| Formula | Symmetry | Functional | Result |
|---|---|---|---|
| trigonal O<sub>15</sub>Sr<sub>5</sub>Ta<sub>4</sub> | P-3c1, no. 165 | r²SCAN | mass density 7.28 g/cm³; ΔE vs. competing phases -15 meV/atom; cohesive energy E<sub>c</sub> 6.80 eV/atom |
| orthorhombic GeTe<sub>5</sub>Zn<sub>4</sub> | Imm2, no. 44 | r2SCAN+rVV10 | mass density 5.42 g/cm³; ΔE vs. competing phases 100 meV/atom; cohesive energy E<sub>c</sub> 2.67 eV/atom |
| KSc2AsS2 | P63/mmc | r2SCAN+rVV10 | mass density 3.37 g/cm³; ΔE vs. competing phases 11 meV/atom; cohesive energy E<sub>c</sub> 4.99 eV/atom |
| cubic CoIr<sub>6</sub>Mg<sub>4</sub>P<sub>6</sub> | Im-3m, no. 229 | r²SCAN | mass density 10.06 g/cm³; ΔE vs. competing phases 55 meV/atom; cohesive energy E<sub>c</sub> 5.03 eV/atom; Fermi-level density of states 0.22 per eV per atom |
| InSn2Te2Br | P21/m | r2SCAN+rVV10 | mass density 6.04 g/cm³; ΔE vs. competing phases 36 meV/atom; cohesive energy E<sub>c</sub> 3.09 eV/atom |
| monoclinic Ba<sub>4</sub>Ge<sub>3</sub>O<sub>10</sub> | C2/c, no. 15 | r²SCAN | mass density 5.34 g/cm³; cohesive energy E<sub>c</sub> 5.38 eV/atom |
| hexagonal Al<sub>2</sub>Mo | P6<sub>2</sub>22, no. 180 | r²SCAN | mass density 5.46 g/cm³; ΔE vs. competing phases 186 meV/atom; cohesive energy E<sub>c</sub> 4.44 eV/atom; Fermi-level density of states 0.64 per eV per atom |
| hexagonal Ni<sub>3</sub>Pd<sub>9</sub>Ti<sub>4</sub> | P-6m2, no. 187 | r²SCAN | mass density 9.83 g/cm³; ΔE vs. competing phases 39 meV/atom; cohesive energy E<sub>c</sub> 4.92 eV/atom; Fermi-level density of states 0.25 per eV per atom |